Calculated properties

Within hybrid DFT (HSE06), interstitial O in a stack of monoclinic HfO2(001) sandwiched between TiN(111) electrodes (3.5 Å deep in the electrode from interface 1, areal density 6.3×10¹³ cm⁻²) (remark: one site in one model; the defect moves or rebonds away from this site; only metastable here; only its sign was checked against measurements) is found to have a shift of the electron barrier (positive if the effective work function rises) of 0.01 eV.